Computed values

With r2SCAN+rVV10, we obtain for the reaction Al-O + HF → Al-F + H-O of one molecule with one Al-O bond in amorphous Zr2Al2O7 (at one 1.76 Å bond picked for a low product, with the attacked Al bonded to 4 O, and the leaving O to 3 Al at angles of 116° and 141° to the bond, in the product) (remark: a learned potential made the glass; other bonds change too; the molecule splits at another bond first; the attacked bond doesn't fully break) a Bader charge on Al at the site of attack of 2.51 e, a Bader effective charge of the departing O atom of -1.53 e, a partial charge (Bader) on the molecule's F of -0.91 e and a q_Bader(transferred H) of 0.64 e.

Calculations on the reaction Al-O + NH3 → Al-NH2 + H-O of one molecule with one Al-O bond in vitreous Al2O3 (at one 1.91 Å bond picked as typical, with the attacked Al bonded to 5 O, and the leaving O to 4 Al at angles of 91°, 92° and 156° to the bond, in the product) with r2SCAN+rVV10 (remark: a learned potential made the glass; other bonds change too; the attacked bond doesn't fully break) yield a Bader charge on Al at the site of attack of 2.50 e, a Bader effective charge of the departing O atom of -1.54 e, a partial charge (Bader) on the molecule's N of -1.58 e and a q_Bader(transferred H) of 0.62 e.